aluminum tantalate (Pnc2, orthorhombic); r2SCAN; electron effective mass for density of states calculations 10 m0; Nc at 300 K 8e+20 per cm³; spacing of the two lowest CBs 0.00 eV; hole effective mass 2.1 m0; DOS effective mass m*_DOS (holes) 2.9 m0; effective density of states at the valence band edge at 300 K 1.2e+20 per cm³
SrB2Cl8 (C2/c); r2SCAN+rVV10; electron effective mass for density of states calculations 3.9 m0; Nc at 300 K 1.9e+20 per cm³; spacing of the two lowest CBs 0.00 eV; hole effective mass 20 m0; DOS effective mass m*_DOS (holes) 18 m0; effective density of states at the valence band edge at 300 K 2e+21 per cm³
Sr2SiS4 (Pnma, orthorhombic); r2SCAN+rVV10; electron effective mass for density of states calculations 2.4 m0; Nc at 300 K 9.2e+19 per cm³; spacing of the two lowest CBs 0.00 eV; hole effective mass 1.7 m0; DOS effective mass m*_DOS (holes) 3.0 m0; effective density of states at the valence band edge at 300 K 1.3e+20 per cm³
yttrium zirconate (P21, monoclinic); r2SCAN; electron effective mass for density of states calculations 5.4 m0; Nc at 300 K 3.2e+20 per cm³; spacing of the two lowest CBs 0.00 eV; hole effective mass 27 m0; DOS effective mass m*_DOS (holes) 14 m0; effective density of states at the valence band edge at 300 K 1.3e+21 per cm³